crystal	system	functional	remark	result
pair of neutral Mo and Hf atoms in vacuum	lowest state found, E(AB) − E(A) − E(B)	scalar-relativistic MP2	not checked against measurements; lacks spin-orbit coupling, which matters here; less sure, as one determinant describes the pair poorly	interaction energy (2.2 Å apart) -3.777 eV
diamond cubic Si	C_Si–Vac_Si, charge +1, spin 1/2, about C3v symmetry, nucleus: Si with 1 C at 1.91 Å and 3 Si at 2.38 to 2.41 Å, 1.91 Å from the atom with the most spin, mean of 3 alike	PBEsol on HSE06 geometries	sensitive to the k-mesh	net spin on the atom (in its Voronoi cell) 0.013 electrons